## amorphous In-Ga-Zn oxide (In:Ga:Zn = 1:4:1), Ga atom (bonded to 5 O; 2.80 Å from the defect) at interstitial H (charge -1; as H on metal; nearest metals Ga at 1.7 Å, Zn at 1.8 Å, Ga at 2.8 Å, Ga at 3.0 Å and Ga at 3.1 Å)
r²SCAN results
remark: not checked against measurements; a learned potential made the glass; usually not the lowest form at this charge; without the cell's charged background, about 0.2 eV higher per unit of positive charge; with the core hole its sign may differ
initial-state Ga 1s binding energy relative to the average for gallium in the defect-free film: -0.06 eV
change in the atom's initial-state Ga 1s binding energy on introducing the defect: -0.02 eV

## amorphous In-Ga-Zn oxide (In:Ga:Zn = 2:3:1), Ga atom (bonded to 4 O; 3.54 Å from the defect) at an O vacancy with one H 3.0 Å away (charge -1; as H on metal; the missing O was bonded to 2 Ga and 1 Zn; the metals nearest to the vacant site are Zn at 1.8 Å, In at 2.0 Å, In at 2.5 Å, Ga at 3.3 Å and Ga at 3.5 Å)
r²SCAN results
remark: not checked against measurements; a learned potential made the glass; metals trap two of the electrons, and in HSE06 such forms are almost never as stable as charge +1; includes a lasting rearrangement of the glass; without the cell's charged background, about 0.2 eV higher per unit of positive charge; with the core hole its sign may differ
initial-state Ga 1s binding energy relative to the average for gallium in the defect-free film: -0.36 eV
change in the atom's initial-state Ga 1s binding energy on introducing the defect: 0.22 eV

## amorphous In-Ga-Zn oxide (In:Ga:Zn = 4:1:1), Ga atom (bonded to 5 O; 3.88 Å from the defect) at interstitial H (charge -1; as a hydroxyl; nearest metals Zn at 2.4 Å, In at 2.6 Å, In at 2.7 Å, In at 3.0 Å and In at 3.3 Å)
r²SCAN results
remark: not checked against measurements; a learned potential made the glass; metals trap two of the electrons, and in HSE06 such forms are almost never as stable as charge +1; includes a lasting rearrangement of the glass; without the cell's charged background, about 0.2 eV higher per unit of positive charge; with the core hole its sign may differ
initial-state Ga 1s binding energy relative to the average for gallium in the defect-free film: -0.06 eV
change in the atom's initial-state Ga 1s binding energy on introducing the defect: 0.10 eV

## a-InGaZnO (In:Ga:Zn = 2:1:1), Ga atom (bonded to 5 O; 3.85 Å from the defect) at interstitial H (charge -1; as H on metal; nearest metals In at 1.8 Å, In at 1.9 Å, Zn at 2.7 Å, Zn at 3.0 Å and In at 3.2 Å)
r²SCAN results
remark: not checked against measurements; a learned potential made the glass; usually not the lowest form at this charge; without the cell's charged background, about 0.2 eV higher per unit of positive charge; with the core hole its sign may differ
initial-state Ga 1s binding energy relative to the average for gallium in the defect-free film: -0.09 eV
change in the atom's initial-state Ga 1s binding energy on introducing the defect: 0.16 eV